Simulation summary

Compound, System, Method, Remark, Energy of the pre-reaction complex relative to the gas-phase molecule and the bare glass [eV]
a-SiBCN containing 8 at.% H (Si₂₈B₂₄N₅₄C₈H₁₀ cell), "reaction Si-N + NH3 → Si-NH2 + H-N of one molecule with one Si-N bond, single bond of length 1.71 Å chosen for a low saddle-point energy, nearest neighbours 2 N and 1 C for the attacked Si and 3 Si for the leaving N, angles to the bond at the latter 112° and 114°", PBE0-D3(BJ) on r2SCAN+rVV10 geometries, not checked against measurements; the glass is a bond-switching model; this glass's gap and easiest reactions may be those of defects, -1.94
"amorphous H₁₂Si₁₀₈ (a-Si:H, 10 at.% H)", "reaction Si-H + HF → Si-F + H2 of one molecule with one Si-H bond, at one 1.49 Å bond picked for a low transition state, with the attacked Si bonded to H at 1.49, H at 1.49, Si at 2.30 and Si at 2.30 Å, and the leaving H to Si at 1.49 Å, the 2nd of 2 such", r2SCAN+rVV10, not checked against measurements; a learned potential made the glass; some cells of the glass have a lower form, -0.41
organosilicate glass (SiCOH) with CH3/Si = 1 (Si₂₂C₂₂O₃₃H₆₆ model), "reaction Si-O + HCl → Si-Cl + H-O of one molecule with one Si-O bond, for one representative 1.63 Å Si–O bond, attacked Si coordinated by 3 O and 1 C, leaving O by 2 Si, Si–O–Si angle 145°", r2SCAN+rVV10, not checked against measurements; the glass is a bond-switching model, -0.49
amorphous La2Si2O7, "reaction La-O + H2O → La-OH + H-O of one molecule with one La-O bond, at one 2.51 Å bond picked as typical, with the attacked La bonded to 7 O, and the leaving O to 1 Si and 2 La at angles of 97° and 136° to the bond", r2SCAN+rVV10, not checked against measurements; a learned potential made the glass; other bonds change too; the search is unsure in glasses with a metal, -0.31
"amorphous Si₃₆N₂₂C₂₈H₅₄ (SiCN:H, [H] = 39 at.%)", "reaction Si-H + NH3 → Si-NH2 + H2 of one molecule with one Si-H bond, for a single site chosen for its low-energy transition state, bond length 1.49 Å, the Si under attack bound to 1 H, 1 N and 2 C and the departing H to 1 Si", r2SCAN on r2SCAN+rVV10 geometries, not checked against measurements; the glass is a bond-switching model, -0.38
phosphosilicate glass with one P to eight Si (modelled as Si32P4O74), "reaction Si-O + H2O → Si-OH + H-O of one molecule with one Si-O bond, at one 1.62 Å bond picked as typical, with the attacked Si bonded to 4 O, and the leaving O to 2 Si at an angle of 137° to the bond", r2SCAN+rVV10, not checked against measurements; the glass is a bond-switching model; includes a lasting rearrangement of the glass, -0.49
organosilicate glass (SiCOH) with CH2 as a quarter of its bridges (modelled as Si32C16O48H32), "reaction Si-O + H2O → Si-OH + H-O of one molecule with one Si-O bond, at one 1.63 Å bond picked as typical, with the attacked Si bonded to 2 O and 2 C, and the leaving O to 2 Si at an angle of 145° to the bond", r2SCAN+rVV10, not checked against measurements; the glass is a bond-switching model, -0.55
amorphous hydrogenated silicon nitride (SiN:H) with 20 atomic percent hydrogen (simulation cell Si₄₄N₆₂H₂₆), "reaction Si-H + HF → Si-F + H2 of one molecule with one Si-H bond, for one reaction site picked to give a low-energy product, where H bonded to 1 Si is displaced from Si bonded to 1 H and 3 N, breaking a 1.49 Å bond", r2SCAN on r2SCAN+rVV10 geometries, not checked against measurements; the glass is a bond-switching model, 0.01
amorphous hydrogenated silicon carbide (a-SiC:H) containing 42 at.% hydrogen (Si₄₀C₄₄H₆₀ model), "reaction Si-Si + HCl → Si-Cl + H-Si of one molecule with one Si-Si bond, at one 2.49 Å bond picked for a low product, with the attacked Si bonded to 1 H, 2 C and 1 Si, and the leaving Si to 3 C and 1 Si at angles of 98°, 107° and 135° to the bond", r2SCAN on r2SCAN+rVV10 geometries, not checked against measurements; the glass is a bond-switching model, 0.60
OSG (SiCOH) with two methyl groups per three Si atoms (modeled as Si₂₇C₁₈O₄₅H₅₄), "reaction Si-O + H2S → Si-SH + H-O of one molecule with one Si-O bond, single 1.63 Å bond picked for low TS energy, attacked Si 4-fold coordinated by O, leaving O 2-fold coordinated by Si, bond angle at that O 126°", PBE0-D3(BJ) on r2SCAN+rVV10 geometries, not checked against measurements; the glass is a bond-switching model, -0.37
amorphous SiOCN with 11% H (modelled as Si40O40N18C10H14), "reaction Si-C + HF → Si-F + H-C of one molecule with one Si-C bond, at one 1.98 Å bond picked for a low transition state, with the attacked Si bonded to 2 O, 1 N and 1 C, and the leaving C to 2 H and 2 Si at angles of 97°, 109° and 140° to the bond", rev-vdW-DF2 on r2SCAN+rVV10 geometries, not checked against measurements; the glass is a bond-switching model, -0.54
LaAlO₃ in non-crystalline form, "reaction La-O + H2O → La-OH + H-O of one molecule with one La-O bond, one reaction site selected for a low transition state, bond length 2.5 Å, 6 O on the attacked La, 1 Al and 3 La on the leaving O, angles to that bond at O of 91°, 111° and 141°", PBE0-D3(BJ) on r2SCAN+rVV10 geometries, not checked against measurements; a learned potential made the glass; other bonds change too; the search is unsure in glasses with a metal, -0.92
BSG dielectric containing four boron atoms per 15 silicon atoms (represented by Si₃₀B₈O₇₂), "reaction Si-O + H2O → Si-OH + H-O of one molecule with one Si-O bond, single 1.62 Å bond picked for low TS energy, attacked Si 4-fold coordinated by O, leaving O 2-fold coordinated by Si, bond angle at that O 149°", PBE0-D3(BJ) on r2SCAN+rVV10 geometries, not checked against measurements; the glass is a bond-switching model, -0.09
HfAl₂O₅ in non-crystalline form, "reaction Al-O + NH3 → Al-NH2 + H-O of one molecule with one Al-O bond, for cleavage of one typical Al–O bond of length 1.79 Å, Al center bound to 4 O, departing O bound to 1 Al and 2 Hf, angles at O of 120° and 128° to the bond", r2SCAN on r2SCAN+rVV10 geometries, not checked against measurements; a learned potential made the glass; other bonds change too; the search is unsure in glasses with a metal, 0.38
HfSiO₄ in non-crystalline form, "reaction Hf-O + NH3 → Hf-NH2 + H-O of one molecule with one Hf-O bond, one bond selected for low TS and product energies, r = 1.97 Å, CN(attacked Hf) = 6 O, CN(leaving O) = 2 Hf, angle at the leaving atom 107°", r2SCAN+rVV10, not checked against measurements; a learned potential made the glass; other bonds change too; the search is unsure in glasses with a metal, -1.78
MgAl₂O₄ in non-crystalline form, "reaction Mg-O + H2O → Mg-OH + H-O of one molecule with one Mg-O bond, single typical site, bond length 2.2 Å, first shell of target Mg: 5 O, of leaving O: 2 Al and 2 Mg, angles to the bond at O: 90°, 95°, 106°", r2SCAN+rVV10, not checked against measurements; a learned potential made the glass; other bonds change too; the search is unsure in glasses with a metal, 0.84